Within r2SCAN, an O atom (bonded to 1 In and 2 Zn; 3.08 Å from the defect) at an O vacancy holding one H (charge -1; as H on metal; the missing O was bonded to 1 In and 2 Ga; nearest metals Ga at 1.6 Å, Ga at 1.8 Å, In at 2.3 Å, Zn at 3.2 Å and Zn at 3.2 Å) in amorphous InGaZnO4 of low density (4.75 g/cm³) (remark: such values missed their lab check; a learned potential made the glass; metals trap two of the electrons, and in HSE06 such forms are almost never as stable as charge +1) is found to have a ¹⁷O quadrupolar coupling constant C_Q of 3.89 MHz and a η_Q of 0.68.